Computed values

compound & system & method & remark & intrinsic-atomic-orbital (IAO) charge of O (ground state) [e] \\
\hline
nitrided SiO$_2$ layer on (001)-oriented Si & O atom (bonded to 2 Si at 1.63 to 1.64 Å with an angle of 142°; 3.2 Å from the defect's centre; 1.7 Å into the amorphous SiO2 from the interface) at a Si dangling bond (backed by three Si, a model of the Pb1 centre) (charge 0; spin moment 1 μB; 0.6 Å into the Si from the interface) in a stack & hybrid DFT (HSE06) & one small model of the interface & -0.90 \\
HfO$_2$-on-SiO$_2$ dielectric stack on the (110) surface of silicon & O atom (bonded to 1 Si at 1.62 Å and 1 Hf at 1.95 Å with an angle of 143°; 2.0 Å into the amorphous SiO2 from the SiO2/HfO2 interface nearest the channel's upper face) in a stack & hybrid DFT (HSE06) & one small model of the interface & -0.84 \\
a-HfO$_2$ on a-SiO$_2$ & O atom (bonded to 1 H at 0.97 Å and 3 Hf at 2.15 to 2.33 Å; bonded to the added H; 4.4 Å into the amorphous HfO2 from the interface) at interstitial H (charge +1; 4.6 Å into the amorphous HfO2 from the interface) in a stack & hybrid DFT (HSE06) & one small model of the interface & -0.72 \\